Computed values

orthorhombic Ni4GeSi (Pmn2_1), (100) slab, t_film = 3.7 Å; LDA; density of states N(E) averaged over approximately EF ± 0.2 eV: 0.977 states/eV per atom
rhombohedral LaRhCuZn (R3m), (11-20) slab, t_film = 4.3 Å; PBEsol (remark: doubtful); density of states N(E) averaged over approximately EF ± 0.2 eV: 0.601 states/eV per atom
trigonal Ta3W2Mo (P3m1), (11-20) slab, t_film = 4.6 Å; rev-vdW-DF2; density of states N(E) averaged over approximately EF ± 0.2 eV: 1.274 states/eV per atom
rhombohedral Zr3O2 (R-3c), (10-11) slab, t_film = 6.9 Å; PBEsol; density of states N(E) averaged over approximately EF ± 0.2 eV: 0.683 states/eV per atom
orthorhombic Ca6Zn5Sn (Immm), (001) slab, t_film = 7.7 Å; PBEsol; density of states N(E) averaged over approximately EF ± 0.2 eV: 0.799 states/eV per atom
hexagonal NbAu2 (P6/mmm), (10-10) slab, t_film = 8.0 Å; r2SCAN; density of states N(E) averaged over approximately EF ± 0.2 eV: 0.820 states/eV per atom
monoclinic Ir3Zn7 (C2/m), (010) slab, t_film = 7.7 Å; r2SCAN; density of states N(E) averaged over approximately EF ± 0.2 eV: 0.351 states/eV per atom
Bi2AsS (R-3m); LDA; density of states N(E) averaged over approximately EF ± 0.2 eV: 0.499 states/eV per atom; average electron speed at the Fermi level: 8.289 10⁵ m/s
CaZnGe (P-62m); r2SCAN; density of states N(E) averaged over approximately EF ± 0.2 eV: 0.084 states/eV per atom
orthorhombic TiNb5Mo6 (Immm), (001) slab, t_film = 20.3 Å; HISS; density of states N(E) averaged over approximately EF ± 0.2 eV: 0.735 states/eV per atom
tetragonal SrCa2Zn3 (P4/mmm), (101) slab, t_film = 10.5 Å; r2SCAN+rVV10; density of states N(E) averaged over approximately EF ± 0.2 eV: 0.549 states/eV per atom
Mg2YAs2, (11-20)-oriented film, slab thickness of about 11 Å, indexed in the ordered cell, Mg atoms nearest the surface replaced with In; PBEsol; density of states N(E) averaged over approximately EF ± 0.2 eV: 0.307 states/eV per atom
rhombohedral RhPd4 (R-3m), (10-11) slab, t_film = 4.7 Å; rev-vdW-DF2 (remark: doubtful: the average over energy may be far from the value at the Fermi level itself, and can even change the other way); density of states N(E) averaged over approximately EF ± 0.2 eV: 2.007 states/eV per atom
Fe7Co (I4/mmm), (100) surface, 4.0 Å film; PBEsol; density of states N(E) averaged over approximately EF ± 0.2 eV: 1.111 states/eV per atom; near-EF spin polarization: -52.32 %; largest on-site spin moment: 2.663 Bohr magnetons
orthorhombic Mn2Co3Si (Cmmm), (010) slab, t_film = 6.0 Å; r2SCAN; density of states N(E) averaged over approximately EF ± 0.2 eV: 0.394 states/eV per atom; near-EF spin polarization: 18.57 %; largest on-site spin moment: 3.735 Bohr magnetons
cubic Ca3Ni4In4 (I-43m), (001) slab, t_film = 7.7 Å; PBEsol; density of states N(E) averaged over approximately EF ± 0.2 eV: 0.764 states/eV per atom